Simulation summary

| Formula | Symmetry | Method | ε_2 at 0.5 eV excluding the intraband (Drude) term | ε_2 at 0.75 eV excluding the intraband (Drude) term | ε_2 at 1 eV excluding the intraband (Drude) term | ε_2 at 1.25 eV excluding the intraband (Drude) term | ε_2 at 1.5 eV excluding the intraband (Drude) term | ε_2 at 2 eV excluding the intraband (Drude) term |
|---|---|---|---|---|---|---|---|---|
| Mg₄PdPt₂Au | R3̄m | DFT-r2SCAN | 104 | 44 | 20 | 9.8 | 7.2 | 10 |
| Mg₄PtZn₃ | P4/mmm | DFT-r2SCAN | 95 | 110 | 76 | 32 | 23 | 13 |